According to an optimally tuned hybrid (PBE-based), Sm2BaO4 (Pnma) (remark: 4f levels left out) has a computed lowest direct band gap minus fundamental band gap from the optimally tuned hybrid of 0.00 eV, an optimally tuned short-range exact-exchange fraction of 24.6 % and a spread Ω of the Wannier function used in the optimal tuning of 1.42 Å². At the an optimally tuned hybrid (PBE-based, with a spin-orbit correction) level, AlInAg2O4 (P-3m1) shows a computed lowest direct band gap minus fundamental band gap from the optimally tuned hybrid of 1.00 eV. At the an optimally tuned hybrid (PBE-based, with a spin-orbit correction) level, InAgSeS (I212121) shows a computed lowest direct band gap minus fundamental band gap from the optimally tuned hybrid of 0.00 eV. At the an optimally tuned hybrid (PBE-based, with a spin-orbit correction) level, CdCu2SiSe4 (I-42m) shows a computed lowest direct band gap minus fundamental band gap from the optimally tuned hybrid of 0.00 eV. According to an optimally tuned hybrid (PBE-based, with a spin-orbit correction), SrSHI (P63mc) has a computed lowest direct band gap minus fundamental band gap from the optimally tuned hybrid of 0.13 eV. According to an optimally tuned hybrid (PBE-based, with a spin-orbit correction), aluminum monoselenide (AlSe) (R3m) has a computed lowest direct band gap minus fundamental band gap from the optimally tuned hybrid of 1.07 eV. According to an optimally tuned hybrid (PBE-based, with a spin-orbit correction), Zn(C2H5N5)(CO3) (Pna21) has a computed lowest direct band gap minus fundamental band gap from the optimally tuned hybrid of 0.01 eV. At the an optimally tuned hybrid (PBE-based, with a spin-orbit correction) level, silver aluminate (AgAlO2) (P63/mmc) shows a computed lowest direct band gap minus fundamental band gap from the optimally tuned hybrid of 1.21 eV.